{"formula": "Lu2MgSe4", "sg": "#12", "xc": "r2SCAN+rVV10", "magnetization M [μ_B/atom]": 0.00}
{"formula": "half-Heusler ZrCoAs", "xc": "GGA-PBE", "magnetization M [μ_B/atom]": 0.00}
{"formula": "HfGa4", "sg": "P4/nmm", "xc": "GGA-PBE", "magnetization M [μ_B/atom]": 0.00}
{"formula": "Li3SbS4", "sg": "#50", "xc": "r2SCAN+rVV10", "magnetization M [μ_B/atom]": 0.00}
{"formula": "GaZrTe", "sg": "I4/mmm", "xc": "r²SCAN", "magnetization M [μ_B/atom]": 0.00}
{"formula": "NaCo2O4", "sg": "#227", "xc": "r²SCAN", "magnetization M [μ_B/atom]": 0.14}
{"formula": "PbS", "sg": "R3", "xc": "r2SCAN+rVV10", "magnetization M [μ_B/atom]": 0.00}
{"formula": "KCuF4", "sg": "#71", "xc": "r²SCAN", "magnetization M [μ_B/atom]": 0.00}
{"formula": "CeCr2Si2N", "sg": "#123", "xc": "GGA-PBE", "magnetization M [μ_B/atom]": 0.00}
{"formula": "Ca3Rh4Ge4", "sg": "#217", "xc": "r²SCAN", "magnetization M [μ_B/atom]": 0.00}
{"formula": "chalcopyrite TlAgS2", "xc": "r2SCAN+rVV10", "magnetization M [μ_B/atom]": 0.00}
{"formula": "Tl3SiTe3", "sg": "#148", "xc": "r²SCAN", "magnetization M [μ_B/atom]": 0.00}
{"formula": "Ag2CdI4", "sg": "I-4", "xc": "GGA-PBE", "magnetization M [μ_B/atom]": 0.00}
{"formula": "AgBiCl4", "sg": "I41/a", "xc": "r2SCAN+rVV10", "magnetization M [μ_B/atom]": 0.00}
{"formula": "Ac2SiI2", "sg": "R-3m", "xc": "r2SCAN+D4", "magnetization M [μ_B/atom]": 0.00}
{"formula": "Tm2Pd3PtSn2", "sg": "#160", "xc": "GGA-PBE", "remark": "4f moments left out", "magnetization M [μ_B/atom]": 0.00}